Computed values

Calculations on cubic RbWN2 (Fd-3m) with DFT-PBEsol yield a volume per atom of 20.4 Å³/atom. Calculations on orthorhombic MgCoGe (Pnma) with r2SCAN, from the Fermi surface yield an average plasma frequency of 3.35 eV.